glassy InGaZnO4, Zn atom (neighbours O at 1.94, 1.96 and 2.01 Å; H at 1.62 Å; nearest metal Zn at 2.99 Å; 1.62 Å from the defect) at interstitial H (charge -1; as H on metal; nearest metals Zn at 1.6 Å, Zn at 1.8 Å, Ga at 2.6 Å, Zn at 2.7 Å and In at 3.2 Å) by HSE06 on r²SCAN geometries (remark: such values missed their lab check; a learned potential made the glass; usually not the lowest form at this charge) -> QCC C_Q for Zn-67 19.8 MHz, asymmetry parameter η of the electric field gradient tensor 0.54